formula  system  functional  q_Bader(In) [e]  total Bader charge of the ligands [e]  In atom outward displacement [angstrom]  shortest In–surface bond length [angstrom]  number of bonds anchoring the indium atom to the surface that remain
InF3(01-12)  top In atom (originally bonded to 6 F) carrying 1 NMe2 (the surface has 1 F fewer), 1.17 nm² cell  r2SCAN+rVV10  2.12  -0.40  0.07  2.09  5
bare bixbyite In2O3(111)  top In atom (originally bonded to 5 O) carrying 1 Me2amd (the surface has 1 H on its O atoms; Me2amd = N,N'-dimethylacetamidinate), 1.78 nm² cell  r2SCAN+rVV10  1.95  -0.58  0.14  2.15  5